First-principles data

CoPd2Al3 in P4/mmm, (110) surface, 4.1 Å film by HSE06 -> calculated band gap Eg 0.00 eV
NiAgCu₂Al₆ in Cm, no. 8, (010) face, 8.2 Å thick film by HSE06 -> calculated band gap Eg 0.00 eV
V₃W₂Al in P4/mmm, no. 123, (101) face, 11.7 Å thick film by HISS -> calculated band gap Eg 0.00 eV
In2SbBi in I-42d, (110) surface, 4.7 Å film by HSE06 -> calculated band gap Eg 1.42 eV
silicon in C2/m, no. 12, (100) face, H-terminated 12.0 Å slab by r²SCAN -> calculated band gap Eg 1.24 eV; vs measured: bulk Si (adamantine, Fd-3m): band gap = 1.12 eV (300 K)
CsLiTlBi in R3m, (11-20) surface, 9.8 Å film by HSE12 -> calculated band gap Eg 0.99 eV
AuBi₂As, slab cut parallel to the (11-20) plane, around 10 Å in thickness, indices relative to the ordered structure's axes by HSE06 -> calculated band gap Eg 0.00 eV
K2HOCl in P21/m by HSE06 -> calculated band gap Eg 5.41 eV